First-principles data

| compound | space group | system | functional | remark | electron effective mass [m₀] |
|---|---|---|---|---|---|
| LiTcO<sub>4</sub> (lithium pertechnetate) | Cmcm | - | PBEsol | - | 2.06 |
| TiZrHfO<sub>6</sub> | P3m1 | - | r²SCAN+rVV10 | - | 2.14 |
| NaBe4As3 | P4/mmm | - | r2SCAN | - | 0.41 |
| Al<sub>5</sub>Ga<sub>2</sub>P<sub>4</sub>As<sub>3</sub> | R3m | under biaxial strain of +1% in the (10-10) plane | PBEsol | - | 0.34 |
| C<sub>14</sub>N<sub>2</sub>H<sub>6</sub>TeSe | P1 | - | PBEsol+D3(BJ) | doubtful | 0.43 |
| Ga<sub>2</sub>BNP<sub>2</sub> | Cm | - | PBEsol | doubtful: the gap is so narrow that the bands may be inverted | 0.34 |
| SnC | P63mc | -0.8% uniaxial strain along [11-20] | TPSS | - | 0.07 |
| BaSi<sub>7</sub>P<sub>10</sub> | P1 | under biaxial strain of -0.8% in the (001) plane | PBEsol | - | 0.32 |
| Sn<sub>4</sub>HfS<sub>4</sub>Se<sub>6</sub> | P3m1 | - | LDA | - | 0.37 |
| LiK<sub>2</sub>Rb<sub>3</sub>As<sub>2</sub> | R-3m | - | r2SCAN | - | 0.18 |
| BiInLi<sub>2</sub>Cl<sub>6</sub> | R-3 | - | r2SCAN | - | 0.83 |
| wolframite nickel tungstate | - | pressure: 4 GPa | PBEsol | doubtful: the gap is so narrow that the bands may be inverted | 0.83 |
| wurtzite copper hydride | - | under biaxial strain of +2.4% in the (0001) plane | PBEsol+D3 | - | 0.16 |
| AlGa<sub>2</sub>P<sub>3</sub> | Cm | under biaxial strain of -1% in the (010) plane | PBEsol | doubtful | 0.32 |
| HfGeO<sub>4</sub> (hafnium germanate) | I-4m2 | - | PBEsol | - | 0.50 |
| AgScSeTe | R3m | - | PBEsol | doubtful: the gap is so narrow that the bands may be inverted | 1.28 |
| Zn<sub>3</sub>PbTe<sub>4</sub> | R3m | - | PBEsol | - | 0.46 |
| In<sub>2</sub>CN<sub>2</sub>O<sub>2</sub> | P6<sub>3</sub>/mmc | - | r2SCAN | - | 0.41 |
| Hg<sub>2</sub>Sn<sub>4</sub>S<sub>3</sub>Te<sub>3</sub> | Pm | pressure: 1 GPa | r²SCAN+rVV10 | - | 0.17 |
| Li2MnSnSe4 (lithium manganese tin selenide) | I-4 | - | r2SCAN | - | 0.67 |
| C4H12Br6O4Ta2 | P-1 | -3% biaxial strain in the (001) plane | r²SCAN+D3(BJ) | doubtful | 5.60 |
| C<sub>4</sub>OS<sub>5</sub> | Pc | pressure: 8 GPa | HSE06+D3 | - | 1.28 |
| SrAl2SnO6 | R32 | - | LDA | - | 0.28 |
| C<sub>4</sub>O<sub>2</sub>Se<sub>4</sub> | P2<sub>1</sub>/c | - | HSE06+D3 | - | 2.40 |
| Cs2TaOCl5 | I4mm | - | WC | - | 1.76 |
| Ga<sub>2</sub>BaTe<sub>4</sub> | Cccm | - | PBEsol | - | 0.22 |
| SnLa<sub>2</sub>Cl<sub>2</sub> | R-3m | - | r²SCAN+D3(BJ) | - | 0.37 |
| Sr3PbO4 | Pm-3m | - | PBEsol | - | 0.31 |
| C10H10O4Te2 | P-1 | at 0.5 GPa | rVV10 | doubtful | 1.61 |
| Cd2SnGeP4 | Aem2 | - | r2SCAN | - | 0.08 |
| CuLaSeSO<sub>8</sub> | P3m1 | - | PBEsol | - | 0.57 |
| Ge2H6O2S | Cmcm | -1.5% uniaxial strain along [010] | r²SCAN+D3(BJ) | - | 0.77 |